{"formula": "A15 IrTi3", "sg": "No. 223", "case": "V(Ti)^{×}, 32-atom host supercell, Ir-rich regime", "xc": "SevenNet-l3i5 (machine-learned potential)", "ΔEf [eV]": 0.78}
{"formula": "Pb3SiC2", "case": "neutral Si vacancy in a sheet, 24-atom cell, from the pure elements", "xc": "MACE-MPA-0 (machine-learned potential)", "ΔEf [eV]": 1.22}
{"formula": "GeSi4C", "sg": "No. 44", "case": "H(i)^{×}, pure-element reservoirs, 30-atom supercell", "xc": "LDA", "ΔEf [eV]": -0.07}
{"formula": "L12 TaCo3", "sg": "Pm-3m", "case": "neutral Co vacancy, 32-atom cell, Co-rich", "xc": "GGA-PBEsol", "ΔEf [eV]": 2.37}
{"formula": "Zr5HfN6", "sg": "No. 187", "case": "V(N)^{×} (site 2 of 3), pure-element reservoirs, 36-atom supercell", "xc": "GGA-PBE", "ΔEf [eV]": 3.13}
{"formula": "cadmium chloride", "sg": "No. 166", "case": "V(Cd)^{×}, 48-atom host supercell, Cd-rich regime", "xc": "MACE-MPA-0+D3(BJ) (machine-learned potential)", "ΔEf [eV]": 3.46}
{"formula": "ZrS2", "sg": "P21/c", "case": "neutral Zr interstitial, 24-atom cell, S-rich", "xc": "r2SCAN+SOC", "remark": "doubtful: it includes the strain energy of another functional's geometry", "ΔEf [eV]": 4.47}
{"formula": "In3AsSb2", "sg": "No. 119", "case": "V(In)^{×} (next to 4 Sb), pure-element reservoirs, 30-atom supercell", "xc": "GGA-PBEsol", "remark": "doubtful", "ΔEf [eV]": 2.27}
{"formula": "Cd4S3Se", "sg": "P3m1", "case": "neutral S vacancy (site 1 of 3), 32-atom cell, from the pure elements", "xc": "r²SCAN", "ΔEf [eV]": 3.11}
{"formula": "Cu3KO2", "sg": "No. 166", "case": "V(O)^{×}, pure-element reservoirs, 24-atom supercell", "xc": "PBE+D3", "remark": "doubtful: it includes the strain energy of another functional's geometry", "ΔEf [eV]": 2.98}
{"formula": "Ge3Si2C", "sg": "No. 8", "case": "Ge(Si)^{×} (next to 2 C), pure-element reservoirs, 36-atom supercell", "xc": "GGA-PBEsol", "ΔEf [eV]": 0.25}
{"formula": "Ca2AsCl", "sg": "P3m1", "case": "neutral Ca vacancy (4-fold site), under +1.5% of biaxial strain in the (0001) plane (on the ordered crystal's own axes), 36-atom cell, from the pure elements", "xc": "GGA-PBEsol", "remark": "doubtful", "ΔEf [eV]": 4.60}